- β-Si₃N₄ (101̄0) surface without adsorbates, surface Si atom (bonded to 3 N, and to C of the adsorbate; 0.5 Å above the adsorbate-free surface's top heavy atom; one of 2 alike) beside reacted InMe3 (split into CH3In (on N) and 2 × CH3 (on Si)), coverage 0.76 × 10¹⁴ cm⁻²: HSE06 ΔSCF on r2SCAN+rVV10 geometries (remark: its lab check passed, but had no case like this; other products may be lower) binding energy Eb of the silicon 2p3/2 level with respect to the vacuum level of the surface without adsorbates (calibrated to one measured line) 107.50 eV, Si 2p3/2 BE shift from the substrate signal 0.06 eV
- (0001) face of hexagonal-phase La₂O₃ after hydroxylation, with OH at an areal density of 10.0 nm⁻², Si atom (in SiH3; bonded to 3 H, and to O of the surface) of the adsorbed product of the step O-H* + SiH3(NiPr2) → O-SiH3* + HNiPr2, coverage 0.83 × 10¹⁴ cm⁻²: r2SCAN ΔSCF on r2SCAN+rVV10 geometries (remark: its lab check passed, but had no case like this; one of several forms of this termination; the surface is metastable, as it has a lower form; the product may have lower forms; a little less sure, as it converged slowly) binding energy Eb of the silicon 2p3/2 level with respect to the vacuum level of the surface without adsorbates (calibrated to one measured line) 105.13 eV
- Si(110), with one H on each top Si atom, surface Si atom (bonded to H and 3 Si; 2.0 Å below the adsorbate-free surface's top heavy atom) beside reacted Cl2 (split into 2 × Cl (on Si)), coverage 0.80 per nm²: HSE06 ΔSCF on r2SCAN+rVV10 geometries (remark: other products may be lower) binding energy Eb of the silicon 2p3/2 level with respect to the vacuum level of the surface without adsorbates (calibrated to one measured line) 104.12 eV, Si 2p3/2 BE shift from the substrate signal 0.16 eV
- bare θ-TaN(0001), ending in Ta, Si atom (in C4H12NSi; bonded to N and 2 C, and to 2 Ta of the surface) of reacted SiMe3(NMe2) (split into C4H12NSi (on Ta), CH2 (on Ta) and H (on Ta)), coverage 1.12 per nm²: PBEsol ΔSCF on r2SCAN+rVV10 geometries (remark: its lab check passed, but had no case like this; the surface is metastable, as it has a lower form; other products may be lower) Si 2p3/2 binding energy (referenced to the Fermi level, calibrated to one measured line) 100.19 eV